First-principles data

compound & symmetry & case & theory & remark & result \\
\hline
GaAs0.25Sb0.75/AlAs on In0.77Ga0.23P(110) & - & - & HSE06 + spin-orbit coupling & - & E$_c$(second layer) - E$_c$(first layer) 0.0673 eV; E$_v$(first layer) - E$_v$(second layer) 1.36 eV; theoretical band gap of the first layer 0.469 eV; theoretical band gap of the second layer 1.90 eV \\
rhombohedral Ni$_3$Se$_2$(11$\bar{2}$0)/tetragonal LiOH(001) & - & - & r²SCAN+rVV10 & - & shortest interatomic distance across the interface 2.02 Å; interfacial dipole energy 2.72 eV \\
cubic SrO(100)/cubic Si(100) & - & - & r²SCAN+rVV10 & - & W$_{sep}$ 0.874 J/m²; shortest interatomic distance across the interface 1.67 Å; interfacial dipole energy -3.04 eV \\
zinc-blende BeTe(110)/tetragonal BaTiO$_3$(110) & - & - & r²SCAN+rVV10 & - & W$_{sep}$ 1.48 J/m²; shortest interatomic distance across the interface 1.56 Å; interfacial dipole energy 1.92 eV \\
TmNi2RuBe2 & Cmmm & (111) surface plane, spin polarization neglected & DFT (LDA) & - & surface energy per unit area 2.59 J/m² \\
cubic Rb$_2$Se(110) with a hexagonal ZnO(11$\bar{2}$0) overlayer & - & - & r²SCAN+rVV10 with HSE06 band edges & - & E$_v$(film) - E$_v$(substrate) -1.82 eV; E$_c$(film) - E$_c$(substrate) -1.93 eV \\
P63/m PrBr3(10-10) on Pc Ag2ZnSiS4(010) & - & - & r²SCAN+rVV10 & - & W$_{sep}$ 0.249 J/m²; shortest interatomic distance across the interface 3.13 Å; interfacial dipole energy -0.0337 eV \\
Ti3P & I-4 & (150) surface & DFT (r2SCAN) & - & work function 3.59 eV \\
tetragonal LuPO$_4$(100) with a trigonal SnSe$_2$(0001) overlayer & - & - & r²SCAN+rVV10 with HSE06 band edges & - & E$_v$(film) - E$_v$(substrate) 2.47 eV; E$_c$(film) - E$_c$(substrate) -4.55 eV \\
NbN(100)/1L-BiOCl junction & - & - & r²SCAN+rVV10 with HSE06 band edges & this method failed a lab check: a barrier's change between two contacts, against spectra & p-type Schottky barrier height 4.15 eV \\
cubic ZnS(110)/tetragonal SnO$_2$(110), fit 2 & - & - & r²SCAN+rVV10 & - & W$_{sep}$ 0.760 J/m²; shortest interatomic distance across the interface 1.67 Å; interfacial dipole energy -0.995 eV \\
antiperovskite Na$_3$OCl(100) with a cubic KBr(100) overlayer & - & - & r²SCAN+rVV10 with HSE06 band edges & - & E$_v$(film) - E$_v$(substrate) -1.78 eV; E$_c$(film) - E$_c$(substrate) 0.0780 eV \\
Fm-3m ScN(100) on P42/mnm TiO2(100) & - & - & r²SCAN+rVV10 & - & W$_{sep}$ 0.558 J/m²; shortest interatomic distance across the interface 2.34 Å; interfacial dipole energy -1.22 eV \\
Ca$_4$Bi$_2$O$_9$ & R32, rhombohedral & - & DFT (r2SCAN) & - & magnetic moment per atom 0.00 μB/atom \\
NaNb0.75Sb0.25O3/NaSbO3 on SrTiO3(001) & - & - & a dielectric-dependent hybrid + spin-orbit coupling & - & E$_v$(first layer) - E$_v$(second layer) 0.416 eV; theoretical band gap of the first layer 3.75 eV; theoretical band gap of the second layer 3.31 eV \\
NiAl(110) on ZrO2(001) (tetragonal zirconia structure) & - & - & r²SCAN+rVV10 with HSE06 band edges & - & n-type Schottky barrier height 1.03 eV \\
Pm-3m TiIr3(111) on P6/mmm ZrB2(0001) & - & - & r²SCAN+rVV10 & - & W$_{sep}$ 5.87 J/m²; shortest interatomic distance across the interface 2.22 Å; interfacial contact potential -1.10 eV \\
SrTaN$_2$ & R$\bar{3}$m, rhombohedral & partner: Mg(0001) & a learned potential, on a structure that it relaxed and DFT didn't & - & MLIP work of adhesion W$_{ad}$ with Mg(0001) (MLIP-relaxed structure, no DFT relaxation) 0.91 J/m²; W$_{ad}$/W$_{coh}$ with Mg(0001) (MLIP energies and geometry, not DFT-relaxed) 0.70; MLIP interfacial energy with Mg(0001) (MLIP-relaxed geometry, no DFT relaxation) 0.70 J/m² \\
tetragonal ZrO$_2$(101) with a hexagonal MoS$_2$(0001) overlayer & - & - & r²SCAN+rVV10 with HSE06 band edges & - & E$_v$(film) - E$_v$(substrate) 2.63 eV; E$_c$(film) - E$_c$(substrate) -1.62 eV \\
Pm-3m TiRu(100) on P42/mnm MgSb2O6(100) & - & - & r²SCAN+rVV10 & this method failed a lab check: work of separation & W$_{sep}$ 4.32 J/m² \\
tetragonal AgTaF$_6$(001) with a rhombohedral AlF$_3$(01$\bar{1}$2) overlayer & - & - & r²SCAN+rVV10 with HSE06 band edges & - & E$_v$(film) - E$_v$(substrate) -3.40 eV; E$_c$(film) - E$_c$(substrate) 2.15 eV \\
orthorhombic Ag$_3$Sn(001)/tetragonal SnO$_2$(101) & - & - & r²SCAN+rVV10 & this method failed a lab check: work of separation & W$_{sep}$ 1.18 J/m² \\
film of W(110) on fluorite-structured CaF$_2$(110) & - & - & r²SCAN+rVV10 & this method failed a lab check: a work of adhesion's change between two substrates & W$_{sep}$ 0.730 J/m²; W$_{ad}$ (capped at 2γ_metal) 0.726 J/m²; equilibrium wetting angle θ$_{eq}$ 145 deg \\
cubic ZnS(100)/pyrochlore La$_2$Sn$_2$O$_7$(100) & - & - & r²SCAN+rVV10 & - & shortest interatomic distance across the interface 1.97 Å \\
trigonal Te(10$\bar{1}$0) with a cubic SrS(100) overlayer & - & - & r²SCAN+rVV10 with HSE06 band edges & - & E$_v$(film) - E$_v$(substrate) -0.851 eV; E$_c$(film) - E$_c$(substrate) 2.15 eV \\
P-3m1 La2O3(0001) on P-3m1 La2O2S(0001) & - & - & r²SCAN+rVV10 with HSE06 band edges & - & E$_v$(film) - E$_v$(substrate) -0.707 eV; E$_c$(film) - E$_c$(substrate) 0.484 eV \\
anti-bixbyite Mg$_3$P$_2$(110)/SiC(110) (F$\bar{4}$3m) & - & - & r²SCAN+rVV10 & - & W$_{sep}$ 2.19 J/m²; shortest interatomic distance across the interface 2.11 Å; interfacial dipole energy -1.09 eV \\
BaC$_6$ & P6$_3$/mmc, hexagonal & - & DFT (r2SCAN) & - & enthalpy of formation -0.14 eV atom⁻¹ \\
Ti5Ge3 on ZnTe(110) & - & - & r²SCAN with HSE06 band edges & this method failed a lab check: a barrier's change between two contacts on one III–V crystal; this method failed a lab check: a barrier's change between two nitrides or other such compounds on Si or Ge & n-type Schottky barrier height 0.863 eV; p-type Schottky barrier height 1.10 eV \\
hexagonal Hf(0001)/antifluorite Na$_2$O(111) & - & - & r²SCAN+rVV10 & - & shortest interatomic distance across the interface 3.27 Å; interfacial dipole energy 2.01 eV \\
Fm-3m SrO(100) on Cmcm CaPtO3(110) & - & - & r²SCAN+rVV10 with HSE06 band edges & - & E$_v$(film) - E$_v$(substrate) 0.368 eV; E$_c$(film) - E$_c$(substrate) 2.03 eV \\
hexagonal Ti(10$\bar{1}$1)/chalcopyrite MgGeP$_2$(100) & - & - & r²SCAN+rVV10 & - & shortest interatomic distance across the interface 2.37 Å; interfacial dipole energy -0.664 eV \\